Calculated properties

r²SCAN run on orthorhombic O5Rh2Zn (Cmcm) finished: net magnetization = 0.00 μB/atom
r2SCAN+rVV10 run on HgZn3Se3S (Cm), (20-1) surface finished: surface energy = 0.50 J/m²